Simulation summary

DFT-PBEsol gives the (100) surface of La3PtTe2 (I4/mmm) (4.5 Å film) a surface energy of 0.8 J/m2. DFT-HSE06 predicts that the (110) MgCu<sub>2</sub>SiS<sub>2</sub>Se<sub>2</sub> surface (Fmm2) (film thickness 8.3 Å) has a surface energy of 0.7 J/m2. DFT-HSE06 gives the (11-20) surface of ScVB4 (P6/mmm) (6.0 Å film) (remark: doubtful: it includes the strain energy of another functional's geometry) a surface energy of 3.5 J/m2. MACE-MPA-0 (machine-learned potential) predicts that the (11-20) SnGe<sub>3</sub> surface (R-3) (film thickness 10.3 Å) has a surface energy of 0.6 J/m2. DFT (LDA) predicts that the (100) surface of RbSrSb (P4/nmm) (11.2 Å film) (remark: doubtful: it includes the strain energy of another functional's geometry) has a surface energy of 0.4 J/m2. PBEsol+D3 gives the (110) surface of MgAu2Bi (P4/mmm) (4.8 Å film) (remark: doubtful: it includes the strain energy of another functional's geometry) a surface energy of 1.3 J/m2. DFT-HSE06 predicts that the (110) IrNiCu<sub>2</sub> surface (P4mm) (film thickness 3.7 Å) (remark: doubtful: it includes the strain energy of another functional's geometry) has a surface energy of 1.7 J/m2. DFT-r2SCAN gives the (11-20) Ti<sub>6</sub>Ta<sub>2</sub>Mo surface (P-3) (film thickness 3.9 Å) a surface energy of 2.1 J/m2. DFT-r2SCAN predicts that the (101) Y<sub>2</sub>Ti<sub>2</sub>O<sub>5</sub>S<sub>2</sub> surface (I4/mmm) (film thickness 3.7 Å) has a surface energy of 0.8 J/m2. r2SCAN+D3(BJ)-ATM gives the (010) surface of V3Mo2Ru (Cmmm) (6.4 Å film) a surface energy of 3.3 J/m2. DFT-r2SCAN gives the (100) ZrSi2-type HfGe<sub>2</sub> surface (film thickness 5.7 Å) (remark: doubtful: the cell's symmetry or starting geometry may have kept it from a lower structure) a surface energy of 1.8 J/m2. WC predicts that the (100) ZnP<sub>2</sub> surface (Pna2<sub>1</sub>) (film thickness 4.6 Å) (remark: doubtful: it includes the strain energy of another functional's geometry) has a surface energy of 0.6 J/m2. r2SCAN+D3(BJ) predicts that the (100) LaOsGe<sub>3</sub> surface (I4mm) (film thickness 8.8 Å) has a surface energy of 1.5 J/m2. vdW-DF-C09 predicts that the (10-11) Ti<sub>2</sub>V<sub>4</sub>W<sub>3</sub> surface (P-3m1) (film thickness 10.2 Å) (remark: doubtful: it includes the strain energy of another functional's geometry) has a surface energy of 3.3 J/m2. DFT-HSE06 predicts that the (100) TaNb<sub>2</sub>Ge<sub>2</sub> surface (P4/mbm) (film thickness 10.2 Å) (remark: doubtful: it includes the strain energy of another functional's geometry) has a surface energy of 2.3 J/m2. r2SCAN+rVV10 predicts that the (100) Ti<sub>4</sub>Nb<sub>4</sub>Zn surface (I4/mmm) (film thickness 18.7 Å) has a surface energy of 2.4 J/m2. DFT-r2SCAN gives the (001) CrCo<sub>2</sub> surface (Cmcm) (film thickness 5.9 Å) (remark: doubtful) a surface energy of 2.4 J/m2. MACE-MPA-0 (machine-learned potential) predicts that the (010) BaSr<sub>4</sub>Ca<sub>8</sub> surface (C2/m) (film thickness 8.5 Å) has a surface energy of 0.3 J/m2. vdW-DF3-opt2 predicts that the (100) surface of NbMo (P4/nmm) (6.8 Å film) (remark: doubtful: it includes the strain energy of another functional's geometry) has a surface energy of 2.9 J/m2. r2SCAN+SOC predicts that the (001) ZrWGe surface (Pnma) (film thickness 12.4 Å) (remark: doubtful: it includes the strain energy of another functional's geometry) has a surface energy of 2.3 J/m2. DFT-r2SCAN gives the (100) Y<sub>2</sub>Pt<sub>2</sub>Bi surface (P4/mbm) (film thickness 3.9 Å) a surface energy of 1.2 J/m2. r2SCAN+rVV10+SOC gives the (110) Tl<sub>2</sub>TiCl<sub>2</sub>Br<sub>4</sub> surface (C2/m) (film thickness 11.5 Å) (remark: doubtful: it includes the strain energy of another functional's geometry) a surface energy of 0.1 J/m2. HSEsol predicts that the (110) Nb<sub>2</sub>Au<sub>3</sub> surface (I4/mmm) (film thickness 4.1 Å) (remark: doubtful: it includes the strain energy of another functional's geometry) has a surface energy of 1.9 J/m2. DFT-PBEsol gives the (001) Nb<sub>4</sub>Pt surface (C2/m) (film thickness 8.2 Å) a surface energy of 2.6 J/m2.